zinc-blende copper(I) bromide by PBE → conduction-band effective mass 0.13 m_e; vs observed: electron mass = 0.28 m_e
Ga₄Se₃S [P3m1] by LDA → conduction-band effective mass 0.16 m_e
GeSi₂O₆ [C222], +2% biaxial strain in the (100) plane, other dimensions held by optB88-vdW → conduction-band effective mass 0.53 m_e
Mg₂GeSiN₄ [Pc], +4.5% shear strain between [100] and [010] by LDA → conduction-band effective mass 0.31 m_e
MoW₃S₄Se₄ [P3m1], +2.4% uniaxial strain along [1-100], other dimensions held by GFN1-xTB (tight binding) (remark: doubtful) → conduction-band effective mass 1.04 m_e
Ge₇Si₃ [R3m], at 2 GPa by rSCAN → conduction-band effective mass 0.25 m_e
LuY₃O₆ [R3] by PBEsol → conduction-band effective mass 0.44 m_e
AlScYN₃ [Imm2], at 4 GPa by PBE (remark: doubtful) → conduction-band effective mass 0.29 m_e
zirconium titanate [P-4m2] by PBEsol (remark: doubtful) → conduction-band effective mass 1.00 m_e
GeSi3O8 [C2/m], +2% biaxial strain in the (100) plane by PBE → conduction-band effective mass 0.40 m_e
Pb₂Cs₂Cl₃Br₃ [P-4m2] by PBEsol → conduction-band effective mass 0.25 m_e
Al2PAs [R3m] by r2SCAN+D4 → conduction-band effective mass 0.32 m_e
ScYSi₂O₇ [C2], +3.6% biaxial strain in the (001) plane by rVV10 → conduction-band effective mass 0.80 m_e
Y₃CF₅ [P-62m], at 2 GPa by GLLB-SC → conduction-band effective mass 0.58 m_e
InRbH₄ [I-4m2] by r2SCAN+rVV10 → conduction-band effective mass 0.40 m_e
Si₅Ge₇N₁₆ [P1] by PBE → conduction-band effective mass 0.35 m_e